Relaxed structures from a DFT study of an adlayer of Me-amd on Al-terminated Ni2Al3(10-11)

They can include metastable forms and reference structures, such as a clean host or a free molecule. Learned potentials proposed many of the starting structures, and made any amorphous part.

A slab (Al96C16H36N8Ni48), relaxed in rev-vdW-DF2 with the first 80 atoms held:
204
Lattice="14.4624 0 0 -5.5086 13.3723 0 0 0 27.5" pbc="T T F"
Al 3.022 0.398 6
Al 11.372 2.069 6
Al 5.26 3.741 6
Al -0.852 5.412 6
Al 7.498 7.084 6
Al 1.386 8.755 6
Al 9.737 10.427 6
Al 3.625 12.099 6
Al 5.679 1.039 6.108
Al 8.526 1.554 6.054
Al -0.432 2.711 6.108
Al 2.414 3.226 6.054
Al 7.918 4.382 6.108
Al 10.764 4.897 6.054
Al 1.806 6.054 6.108
Al 4.652 6.569 6.054
Al 10.156 7.725 6.108
Al -1.46 8.24 6.054
Al 4.044 9.397 6.108
Al 6.891 9.912 6.054
Al -2.068 11.068 6.108
Al 0.779 11.583 6.054
Al 6.283 12.74 6.108
Al -5.333 13.255 6.054
Ni 1.365 1.507 7.418
Ni 9.716 3.178 7.418
Ni 3.604 4.85 7.418
Ni -2.508 6.521 7.418
Ni 5.842 8.193 7.418
Ni -0.27 9.864 7.418
Ni 8.081 11.536 7.418
Ni 1.969 13.207 7.418
Ni 10.133 0.478 7.528
Ni 4.022 2.149 7.528
Ni 12.372 3.821 7.528
Ni 6.26 5.492 7.528
Ni 0.148 7.164 7.528
Ni 8.498 8.835 7.528
Ni 2.386 10.507 7.528
Ni -3.725 12.178 7.528
Al 5.819 0.945 8.839
Al -0.292 2.617 8.839
Al 8.058 4.288 8.839
Al 1.946 5.96 8.839
Al 10.296 7.631 8.839
Al 4.184 9.303 8.839
Al -1.928 10.974 8.839
Al 6.423 12.646 8.839
Al 2.973 0.43 8.892
Al 8.477 1.587 8.946
Al 11.324 2.102 8.892
Al 2.365 3.258 8.946
Al 5.212 3.773 8.892
Al 10.716 4.929 8.946
Al -0.9 5.445 8.892
Al 4.604 6.601 8.946
Al 7.45 7.116 8.892
Al -1.508 8.273 8.946
Al 1.338 8.788 8.892
Al 6.843 9.944 8.946
Al 9.689 10.459 8.892
Al 0.73 11.616 8.946
Al 3.577 12.131 8.892
Al -5.381 13.287 8.946
Ni 10.275 0.383 10.257
Ni 4.163 2.054 10.257
Ni 12.514 3.726 10.257
Ni 6.402 5.397 10.257
Ni 0.29 7.069 10.257
Ni 8.64 8.74 10.257
Ni 2.529 10.412 10.257
Ni -3.583 12.083 10.257
Ni 12.932 1.025 10.366
Ni 6.82 2.696 10.366
Ni 0.708 4.368 10.366
Ni 9.058 6.04 10.366
Ni 2.946 7.711 10.366
Ni -3.166 9.383 10.366
Ni 5.185 11.054 10.366
Ni -0.927 12.726 10.366
Al 2.487 3.205 11.632
Al 10.811 4.838 11.632
Al 6.964 9.891 11.632
Al 0.826 11.524 11.632
Al 2.93 0.502 11.73
Al 5.814 0.948 11.7
Al 8.625 1.491 11.706
Al -0.297 2.621 11.7
Al -0.983 5.458 11.73
Al 4.748 6.501 11.706
Al 7.407 7.188 11.73
Al 10.291 7.634 11.7
Al -1.361 8.177 11.706
Al 4.18 9.307 11.7
Al 3.494 12.144 11.73
Al -5.237 13.187 11.706
Al 11.297 2.15 11.756
Al 5.157 3.78 11.756
Al 8.002 4.338 11.772
Al 1.879 5.992 11.772
Al 1.312 8.836 11.756
Al 9.634 10.466 11.756
Al -1.983 11.024 11.772
Al 6.356 12.678 11.772
Ni 13.071 0.892 13.204
Ni 6.996 2.618 13.204
Ni 3.086 7.578 13.204
Ni -2.99 9.304 13.204
Ni 1.239 1.568 13.297
Ni 9.621 3.19 13.255
Ni 0.92 4.245 13.253
Ni 3.557 4.933 13.255
Ni 9.252 5.89 13.253
Ni -2.613 6.614 13.297
Ni 5.716 8.255 13.297
Ni -0.365 9.876 13.255
Ni 5.397 10.931 13.253
Ni 8.034 11.619 13.255
Ni -0.733 12.576 13.254
Ni 1.864 13.3 13.297
Al 2.865 2.939 14.322
Al 11.201 4.589 14.322
Al 7.342 9.625 14.322
Al 1.216 11.275 14.322
Al 2.885 0.2 14.35
Al 5.444 1.21 14.378
Al 11.232 1.856 14.412
Al -0.68 2.864 14.378
Al 5.404 3.952 14.412
Al -0.721 5.614 14.35
Al 7.362 6.886 14.35
Al 9.92 7.896 14.378
Al 1.246 8.542 14.412
Al 3.797 9.55 14.378
Al 9.881 10.638 14.412
Al 3.756 12.3 14.35
Al 8.542 1.506 14.708
Al 8.077 4.316 14.704
Al 1.927 5.932 14.704
Al 4.703 6.572 14.708
Al -1.443 8.192 14.708
Al -1.909 11.003 14.704
Al 6.404 12.618 14.704
Al -5.282 13.258 14.708
N 14.322 0.105 16.623
N 8.2 1.761 16.623
N 8.441 4.077 16.618
N 2.286 5.687 16.618
N 4.337 6.79 16.623
N -1.785 8.447 16.623
N -1.545 10.764 16.618
N 6.763 12.373 16.618
H 1.462 1.444 16.689
H 0.498 4.599 16.712
H 8.766 6.145 16.712
H -2.415 6.456 16.689
H 5.939 8.13 16.689
H 4.976 11.285 16.712
H -1.222 12.831 16.712
H 2.062 13.142 16.689
C 8.355 2.917 17.281
C 3.327 6.208 17.281
C -1.63 9.602 17.281
C 7.804 12.894 17.281
C 7.869 0.561 17.392
C 0.844 0.868 17.393
C 1.288 4.951 17.392
C 8.741 5.281 17.392
C -2.116 7.247 17.392
C 5.321 7.554 17.393
C 5.764 11.637 17.392
C -1.246 11.968 17.392
H 1.718 4.059 17.883
H 9.729 5.223 17.884
H 6.195 10.746 17.884
H -0.258 11.91 17.883
H 1.527 0.22 17.971
H 8.728 0.175 17.97
H -1.256 6.861 17.97
H 6.005 6.905 17.97
H 7.023 0.732 18.08
H 0.364 1.585 18.08
H -2.961 7.418 18.081
H 4.841 8.271 18.08
H 7.979 5.488 18.165
H 0.807 5.576 18.166
H -2.007 12.173 18.166
H 5.283 12.262 18.165
C 8.43 2.937 18.79
C 3.337 6.13 18.79
C -1.556 9.622 18.79
C 7.814 12.817 18.79
H 9.294 3.529 19.12
H 3.121 5.104 19.119
H -0.694 10.218 19.121
H 7.599 11.791 19.119
H 12.535 0.089 19.215
H 8.52 1.936 19.217
H 7.532 3.416 19.215
H 4.296 6.43 19.218
H 2.551 6.776 19.215
H -1.462 8.621 19.217
H -2.456 10.097 19.215
H 8.773 13.118 19.218

A slab (Al96C16H36N8Ni48), relaxed in rev-vdW-DF2 with the first 80 atoms held:
204
Lattice="14.4624 0 0 -5.5086 13.3723 0 0 0 27.5" pbc="T T F"
Al 3.022 0.398 6
Al 11.372 2.069 6
Al 5.26 3.741 6
Al -0.852 5.412 6
Al 7.498 7.084 6
Al 1.386 8.755 6
Al 9.737 10.427 6
Al 3.625 12.099 6
Al 5.679 1.039 6.108
Al 8.526 1.554 6.054
Al -0.432 2.711 6.108
Al 2.414 3.226 6.054
Al 7.918 4.382 6.108
Al 10.764 4.897 6.054
Al 1.806 6.054 6.108
Al 4.652 6.569 6.054
Al 10.156 7.725 6.108
Al -1.46 8.24 6.054
Al 4.044 9.397 6.108
Al 6.891 9.912 6.054
Al -2.068 11.068 6.108
Al 0.779 11.583 6.054
Al 6.283 12.74 6.108
Al -5.333 13.255 6.054
Ni 1.365 1.507 7.418
Ni 9.716 3.178 7.418
Ni 3.604 4.85 7.418
Ni -2.508 6.521 7.418
Ni 5.842 8.193 7.418
Ni -0.27 9.864 7.418
Ni 8.081 11.536 7.418
Ni 1.969 13.207 7.418
Ni 10.133 0.478 7.528
Ni 4.022 2.149 7.528
Ni 12.372 3.821 7.528
Ni 6.26 5.492 7.528
Ni 0.148 7.164 7.528
Ni 8.498 8.835 7.528
Ni 2.386 10.507 7.528
Ni -3.725 12.178 7.528
Al 5.819 0.945 8.839
Al -0.292 2.617 8.839
Al 8.058 4.288 8.839
Al 1.946 5.96 8.839
Al 10.296 7.631 8.839
Al 4.184 9.303 8.839
Al -1.928 10.974 8.839
Al 6.423 12.646 8.839
Al 2.973 0.43 8.892
Al 8.477 1.587 8.946
Al 11.324 2.102 8.892
Al 2.365 3.258 8.946
Al 5.212 3.773 8.892
Al 10.716 4.929 8.946
Al -0.9 5.445 8.892
Al 4.604 6.601 8.946
Al 7.45 7.116 8.892
Al -1.508 8.273 8.946
Al 1.338 8.788 8.892
Al 6.843 9.944 8.946
Al 9.689 10.459 8.892
Al 0.73 11.616 8.946
Al 3.577 12.131 8.892
Al -5.381 13.287 8.946
Ni 10.275 0.383 10.257
Ni 4.163 2.054 10.257
Ni 12.514 3.726 10.257
Ni 6.402 5.397 10.257
Ni 0.29 7.069 10.257
Ni 8.64 8.74 10.257
Ni 2.529 10.412 10.257
Ni -3.583 12.083 10.257
Ni 12.932 1.025 10.366
Ni 6.82 2.696 10.366
Ni 0.708 4.368 10.366
Ni 9.058 6.04 10.366
Ni 2.946 7.711 10.366
Ni -3.166 9.383 10.366
Ni 5.185 11.054 10.366
Ni -0.927 12.726 10.366
Al 2.487 3.204 11.631
Al 10.812 4.838 11.631
Al 6.964 9.89 11.631
Al 0.827 11.524 11.631
Al 2.93 0.501 11.73
Al 5.815 0.948 11.7
Al 8.625 1.491 11.707
Al -0.297 2.62 11.701
Al -0.982 5.457 11.73
Al 4.748 6.501 11.707
Al 7.407 7.187 11.73
Al 10.292 7.634 11.7
Al -1.36 8.177 11.707
Al 4.18 9.306 11.7
Al 3.495 12.144 11.73
Al -5.237 13.187 11.707
Al 11.298 2.149 11.756
Al 5.158 3.779 11.756
Al 8.003 4.338 11.771
Al 1.879 5.992 11.771
Al 1.312 8.835 11.756
Al 9.635 10.465 11.756
Al -1.983 11.024 11.771
Al 6.356 12.678 11.771
Ni 13.072 0.89 13.206
Ni 6.998 2.619 13.206
Ni 3.086 7.576 13.206
Ni -2.987 9.305 13.206
Ni 1.24 1.566 13.299
Ni 9.623 3.191 13.254
Ni 0.92 4.244 13.251
Ni 3.556 4.931 13.254
Ni 9.254 5.89 13.251
Ni -2.611 6.615 13.299
Ni 5.717 8.252 13.299
Ni -0.363 9.877 13.254
Ni 5.397 10.93 13.251
Ni 8.033 11.617 13.254
Ni -0.731 12.577 13.251
Ni 1.866 13.301 13.299
Al 2.866 2.936 14.321
Al 11.204 4.59 14.321
Al 7.343 9.622 14.321
Al 1.219 11.276 14.321
Al 2.889 0.198 14.351
Al 5.447 1.21 14.379
Al 11.232 1.857 14.412
Al -0.679 2.861 14.379
Al 5.403 3.951 14.412
Al -0.718 5.611 14.351
Al 7.366 6.885 14.351
Al 9.924 7.896 14.378
Al 1.246 8.543 14.412
Al 3.798 9.547 14.379
Al 9.88 10.637 14.412
Al 3.759 12.297 14.351
Al 8.544 1.505 14.712
Al 8.077 4.316 14.699
Al 1.928 5.932 14.7
Al 4.705 6.57 14.712
Al -1.441 8.191 14.712
Al -1.908 11.002 14.7
Al 6.405 12.618 14.699
Al -5.28 13.257 14.712
N 14.32 0.116 16.626
N 8.188 1.759 16.626
N 8.429 4.075 16.613
N 2.284 5.699 16.614
N 4.334 6.803 16.626
N -1.798 8.445 16.626
N -1.557 10.761 16.613
N 6.761 12.385 16.613
H 1.643 1.202 16.738
H 0.688 4.346 16.654
H 9.079 6.063 16.653
H -2.126 6.381 16.737
H 6.117 7.892 16.737
H 5.166 11.031 16.653
H -0.908 12.75 16.653
H 2.357 13.066 16.738
C 8.288 2.923 17.281
C 3.296 6.267 17.281
C -1.697 9.609 17.281
C 7.773 12.952 17.281
C 7.907 0.559 17.414
C 0.86 0.832 17.415
C 1.305 4.913 17.367
C 8.786 5.278 17.367
C -2.081 7.246 17.414
C 5.335 7.521 17.414
C 5.782 11.598 17.367
C -1.2 11.964 17.367
H 6.931 0.621 17.93
H 0.431 1.708 17.933
H 11.408 7.31 17.932
H 4.905 8.396 17.933
H 1.79 4.185 18.038
H 9.642 5.105 18.039
H 0.616 5.543 17.959
H 7.941 5.678 17.957
H 6.268 10.87 18.038
H -0.342 11.792 18.038
H 5.093 12.228 17.959
H -2.043 12.364 17.959
H 1.345 0.185 18.168
H 8.687 0.358 18.17
H 5.822 6.875 18.167
H -1.299 7.042 18.167
C 8.233 2.913 18.79
C 3.285 6.323 18.79
C -1.751 9.598 18.79
C 7.763 13.005 18.79
H 13.461 0.66 19.134
H 7.358 2.342 19.132
H 3.466 7.352 19.131
H -2.632 9.035 19.132
H 9.123 2.415 19.208
H 8.17 3.918 19.214
H 4.094 5.701 19.208
H 2.338 5.985 19.216
H -0.866 9.091 19.207
H -1.804 10.603 19.215
H 8.567 12.376 19.207
H 6.813 12.675 19.215

A slab (Al96C16H36N8Ni48), relaxed in rev-vdW-DF2 with the first 80 atoms held:
204
Lattice="14.4624 0 0 -5.5086 13.3723 0 0 0 27.5" pbc="T T F"
Al 3.022 0.398 6
Al 11.372 2.069 6
Al 5.26 3.741 6
Al -0.852 5.412 6
Al 7.498 7.084 6
Al 1.386 8.755 6
Al 9.737 10.427 6
Al 3.625 12.099 6
Al 5.679 1.039 6.108
Al 8.526 1.554 6.054
Al -0.432 2.711 6.108
Al 2.414 3.226 6.054
Al 7.918 4.382 6.108
Al 10.764 4.897 6.054
Al 1.806 6.054 6.108
Al 4.652 6.569 6.054
Al 10.156 7.725 6.108
Al -1.46 8.24 6.054
Al 4.044 9.397 6.108
Al 6.891 9.912 6.054
Al -2.068 11.068 6.108
Al 0.779 11.583 6.054
Al 6.283 12.74 6.108
Al -5.333 13.255 6.054
Ni 1.365 1.507 7.418
Ni 9.716 3.178 7.418
Ni 3.604 4.85 7.418
Ni -2.508 6.521 7.418
Ni 5.842 8.193 7.418
Ni -0.27 9.864 7.418
Ni 8.081 11.536 7.418
Ni 1.969 13.207 7.418
Ni 10.133 0.478 7.528
Ni 4.022 2.149 7.528
Ni 12.372 3.821 7.528
Ni 6.26 5.492 7.528
Ni 0.148 7.164 7.528
Ni 8.498 8.835 7.528
Ni 2.386 10.507 7.528
Ni -3.725 12.178 7.528
Al 5.819 0.945 8.839
Al -0.292 2.617 8.839
Al 8.058 4.288 8.839
Al 1.946 5.96 8.839
Al 10.296 7.631 8.839
Al 4.184 9.303 8.839
Al -1.928 10.974 8.839
Al 6.423 12.646 8.839
Al 2.973 0.43 8.892
Al 8.477 1.587 8.946
Al 11.324 2.102 8.892
Al 2.365 3.258 8.946
Al 5.212 3.773 8.892
Al 10.716 4.929 8.946
Al -0.9 5.445 8.892
Al 4.604 6.601 8.946
Al 7.45 7.116 8.892
Al -1.508 8.273 8.946
Al 1.338 8.788 8.892
Al 6.843 9.944 8.946
Al 9.689 10.459 8.892
Al 0.73 11.616 8.946
Al 3.577 12.131 8.892
Al -5.381 13.287 8.946
Ni 10.275 0.383 10.257
Ni 4.163 2.054 10.257
Ni 12.514 3.726 10.257
Ni 6.402 5.397 10.257
Ni 0.29 7.069 10.257
Ni 8.64 8.74 10.257
Ni 2.529 10.412 10.257
Ni -3.583 12.083 10.257
Ni 12.932 1.025 10.366
Ni 6.82 2.696 10.366
Ni 0.708 4.368 10.366
Ni 9.058 6.04 10.366
Ni 2.946 7.711 10.366
Ni -3.166 9.383 10.366
Ni 5.185 11.054 10.366
Ni -0.927 12.726 10.366
Al 2.486 3.2 11.648
Al 10.823 4.842 11.638
Al 6.96 9.869 11.633
Al 2.912 0.495 11.71
Al 5.776 0.961 11.742
Al 8.61 1.481 11.707
Al 11.28 2.154 11.738
Al -0.313 2.633 11.71
Al 5.16 3.804 11.741
Al 8.011 4.316 11.741
Al -0.965 5.473 11.744
Al 4.75 6.511 11.694
Al 10.285 7.652 11.707
Al -1.367 8.209 11.658
Al 1.304 8.827 11.749
Al 4.163 9.323 11.726
Al 9.626 10.472 11.729
Al 0.86 11.529 11.688
Al 3.501 12.155 11.711
Al -5.243 13.191 11.697
Al 1.887 5.99 11.756
Al 7.414 7.161 11.758
Al -1.982 11.026 11.777
Al 6.359 12.677 11.759
Ni 13.068 0.888 13.197
Ni 6.961 2.579 13.184
Ni 3.533 4.937 13.242
Ni 9.247 5.924 13.203
Ni 3.101 7.584 13.184
Ni -2.959 9.288 13.246
Ni -0.317 9.935 13.239
Ni 5.406 10.936 13.234
Ni 8.029 11.621 13.247
Ni 1.229 1.564 13.283
Ni 9.596 3.196 13.288
Ni 0.903 4.253 13.265
Ni -2.618 6.585 13.274
Ni 5.741 8.241 13.309
Ni -0.74 12.605 13.257
Ni 1.86 13.271 13.292
Al 2.905 0.235 14.317
Al 7.316 9.668 14.342
Al 3.702 12.225 14.318
Al 11.231 1.862 14.368
Al -0.639 2.8 14.413
Al 2.794 2.965 14.367
Al 5.31 3.844 14.399
Al 11.096 4.624 14.379
Al -0.81 5.473 14.408
Al 7.436 6.972 14.428
Al 9.985 7.872 14.422
Al -1.191 8.086 14.435
Al 1.395 8.731 14.416
Al 3.92 9.505 14.447
Al 9.885 10.64 14.356
Al 7.902 4.39 14.514
Al 5.629 1.083 14.593
Al 0.984 11.459 14.626
Al 8.542 1.48 14.695
Al 1.878 6.01 14.663
Al 4.723 6.528 14.668
Al -1.912 11.006 14.695
Al 6.376 12.634 14.684
Al -5.272 13.241 14.696
N 5.894 1.179 16.545
N 14.341 0.054 16.62
N 8.164 1.756 16.604
N 2.237 5.759 16.584
N 4.372 6.707 16.589
N -1.562 10.759 16.611
N 0.694 11.386 16.58
N 6.73 12.418 16.605
H 1.577 1.268 16.697
H 0.337 4.882 16.716
H 6.013 7.996 16.718
H 4.936 11.342 16.688
H 4.063 0.193 16.767
H 2.519 12.379 16.807
H 10.227 1.96 16.887
H -3.626 10.523 16.865
C 6.967 1.648 17.197
C 3.333 6.166 17.24
C -0.375 10.899 17.222
C 4.702 0.882 17.341
C 7.79 12.897 17.272
C 0.922 0.728 17.397
C 9.297 2.167 17.437
C 1.182 5.123 17.375
C 5.417 7.356 17.384
C -2.701 10.335 17.43
C 1.877 11.695 17.384
C 5.679 11.761 17.382
H 4.1 1.785 17.555
H 2.479 10.795 17.613
H 9.289 3.249 17.665
H -2.681 9.255 17.666
H 1.515 4.17 17.826
H 6.113 6.63 17.843
H 1.557 0.018 17.961
H 6.067 10.922 17.987
H 0.505 1.471 18.097
H 5.151 12.462 18.055
H 0.802 5.78 18.176
H 4.997 8.002 18.172
H 4.952 0.381 18.292
H 1.617 12.205 18.328
H 9.339 1.604 18.385
H -2.769 10.904 18.373
C 6.822 2.102 18.634
C 3.386 6.011 18.742
C -0.243 10.473 18.668
H 7.467 2.968 18.828
C 7.78 12.818 18.78
H 5.789 2.393 18.854
H -0.896 9.62 18.882
H 0.787 10.18 18.898
H 2.981 5.037 19.044
H 4.407 6.088 19.127
H 7.654 11.774 19.102
H 12.435 0.01 19.192
H 2.772 6.782 19.238
H 8.697 13.201 19.232
H 7.11 1.31 19.345
H -0.523 11.286 19.36

A slab (Al96C20H45N10Ni48), relaxed in rev-vdW-DF2 with the first 80 atoms held:
219
Lattice="14.4624 0 0 -5.5086 13.3723 0 0 0 27.5" pbc="T T F"
Al 3.022 0.398 6
Al 11.372 2.069 6
Al 5.26 3.741 6
Al -0.852 5.412 6
Al 7.498 7.084 6
Al 1.386 8.755 6
Al 9.737 10.427 6
Al 3.625 12.099 6
Al 5.679 1.039 6.108
Al 8.526 1.554 6.054
Al -0.432 2.711 6.108
Al 2.414 3.226 6.054
Al 7.918 4.382 6.108
Al 10.764 4.897 6.054
Al 1.806 6.054 6.108
Al 4.652 6.569 6.054
Al 10.156 7.725 6.108
Al -1.46 8.24 6.054
Al 4.044 9.397 6.108
Al 6.891 9.912 6.054
Al -2.068 11.068 6.108
Al 0.779 11.583 6.054
Al 6.283 12.74 6.108
Al -5.333 13.255 6.054
Ni 1.365 1.507 7.418
Ni 9.716 3.178 7.418
Ni 3.604 4.85 7.418
Ni -2.508 6.521 7.418
Ni 5.842 8.193 7.418
Ni -0.27 9.864 7.418
Ni 8.081 11.536 7.418
Ni 1.969 13.207 7.418
Ni 10.133 0.478 7.528
Ni 4.022 2.149 7.528
Ni 12.372 3.821 7.528
Ni 6.26 5.492 7.528
Ni 0.148 7.164 7.528
Ni 8.498 8.835 7.528
Ni 2.386 10.507 7.528
Ni -3.725 12.178 7.528
Al 5.819 0.945 8.839
Al -0.292 2.617 8.839
Al 8.058 4.288 8.839
Al 1.946 5.96 8.839
Al 10.296 7.631 8.839
Al 4.184 9.303 8.839
Al -1.928 10.974 8.839
Al 6.423 12.646 8.839
Al 2.973 0.43 8.892
Al 8.477 1.587 8.946
Al 11.324 2.102 8.892
Al 2.365 3.258 8.946
Al 5.212 3.773 8.892
Al 10.716 4.929 8.946
Al -0.9 5.445 8.892
Al 4.604 6.601 8.946
Al 7.45 7.116 8.892
Al -1.508 8.273 8.946
Al 1.338 8.788 8.892
Al 6.843 9.944 8.946
Al 9.689 10.459 8.892
Al 0.73 11.616 8.946
Al 3.577 12.131 8.892
Al -5.381 13.287 8.946
Ni 10.275 0.383 10.257
Ni 4.163 2.054 10.257
Ni 12.514 3.726 10.257
Ni 6.402 5.397 10.257
Ni 0.29 7.069 10.257
Ni 8.64 8.74 10.257
Ni 2.529 10.412 10.257
Ni -3.583 12.083 10.257
Ni 12.932 1.025 10.366
Ni 6.82 2.696 10.366
Ni 0.708 4.368 10.366
Ni 9.058 6.04 10.366
Ni 2.946 7.711 10.366
Ni -3.166 9.383 10.366
Ni 5.185 11.054 10.366
Ni -0.927 12.726 10.366
Al 4.723 6.543 11.634
Al -1.412 8.18 11.636
Al -5.265 13.227 11.62
Al 2.913 0.441 11.736
Al 8.603 1.5 11.71
Al 11.249 2.129 11.719
Al 2.506 3.155 11.696
Al 5.153 3.836 11.715
Al 10.85 4.835 11.706
Al -0.935 5.493 11.738
Al 1.938 5.968 11.685
Al 7.391 7.14 11.728
Al 1.251 8.807 11.72
Al 6.986 9.851 11.698
Al 9.646 10.526 11.725
Al -1.941 10.979 11.707
Al 0.883 11.536 11.718
Al 3.535 12.187 11.741
Al 6.401 12.662 11.713
Al 5.773 0.988 11.767
Al -0.362 2.652 11.759
Al 8.018 4.313 11.764
Al 10.229 7.667 11.785
Al 4.114 9.341 11.764
Ni 13.145 0.896 13.223
Ni 1.294 1.59 13.232
Ni 0.86 4.235 13.179
Ni -2.591 6.541 13.244
Ni 3.161 7.598 13.245
Ni 5.783 8.283 13.239
Ni 5.328 10.925 13.193
Ni -0.764 12.637 13.196
Ni 6.988 2.568 13.25
Ni 9.62 3.256 13.301
Ni 3.466 4.922 13.267
Ni 9.231 5.917 13.275
Ni -2.976 9.227 13.252
Ni -0.369 9.963 13.293
Ni 7.956 11.584 13.289
Ni 1.888 13.275 13.313
Al 11.447 2.17 14.333
Al 5.135 3.601 14.326
Al 5.086 6.293 14.328
Al -1.043 7.959 14.343
Al 1.512 8.952 14.332
Al 9.604 10.218 14.336
Al -4.908 12.966 14.306
Al 3.109 0.581 14.374
Al -0.943 5.23 14.378
Al 1.575 6.209 14.355
Al 7.617 7.262 14.354
Al -2.286 11.213 14.403
Al 3.541 11.991 14.375
Al 6.097 12.859 14.414
Al 7.838 4.377 14.622
Al 5.749 0.977 14.67
Al 8.732 1.474 14.651
Al -0.349 2.605 14.678
Al 2.477 3.219 14.686
Al 10.873 4.819 14.681
Al 10.295 7.634 14.7
Al 4.147 9.32 14.684
Al 6.947 9.895 14.7
Al 0.842 11.548 14.693
N 5.59 0.658 16.613
H 12.938 0.94 16.637
N 8.534 1.802 16.596
N 0.087 2.277 16.581
N 2.045 3.528 16.59
N 7.973 4.091 16.575
H 3.491 5.035 16.605
N 11.013 5.136 16.632
N 10.681 7.45 16.619
H 2.938 7.678 16.622
N 4.522 9.043 16.598
N 6.561 10.163 16.612
N 0.423 11.72 16.608
H 7.193 6.025 16.737
H 8.288 11.338 16.714
H 10.049 9.427 16.845
H 1.014 9.73 16.831
H 3.1 13.093 16.811
H 5.584 2.733 16.887
H 11.049 3.062 16.911
C 8.312 2.966 17.227
C 11.081 6.329 17.235
C 0.022 12.84 17.222
C 13.712 1.331 17.316
C 1.08 2.876 17.251
C 2.871 4.485 17.329
C 3.583 8.204 17.343
C 5.531 9.613 17.268
C 8.754 0.619 17.431
C 5.227 1.831 17.405
C 11.423 3.969 17.412
C 7.647 5.264 17.39
C 10.621 8.678 17.411
C 0.455 10.489 17.396
C 7.522 10.938 17.395
H 4.132 1.932 17.514
H 12.523 3.877 17.464
H -2.844 9.117 17.601
H -0.553 10.071 17.58
H -0.163 0.469 17.683
H 9.787 0.57 17.828
H 2.253 5.221 17.872
H 8.541 5.719 17.854
H 4.103 7.438 17.944
H 7.045 11.799 17.897
H 3.562 4.007 18.047
H 2.919 8.785 18.008
H 13.198 1.789 18.18
H 6.908 5.035 18.178
H 8.035 10.33 18.162
H 8.042 0.556 18.27
H 5.684 1.812 18.409
H 11.016 3.984 18.436
H 10.107 8.527 18.376
H 0.966 10.629 18.365
C 11.666 6.414 18.63
C -0.55 12.755 18.622
C 8.444 3.013 18.737
H -1.959 5.712 18.734
H 4.171 0.132 18.764
C 1.096 2.788 18.76
H -2.423 7.419 18.847
C 5.526 9.663 18.778
H -0.985 11.768 18.812
H 1.113 1.733 19.073
H 9.184 2.289 19.094
H 8.748 4.008 19.079
H 5.612 10.706 19.119
H 7.485 2.779 19.229
H 0.184 3.232 19.19
H 1.963 3.288 19.198
H 6.394 9.122 19.19
H 4.618 9.239 19.211
H 10.921 6.157 19.403
H 0.223 12.933 19.389
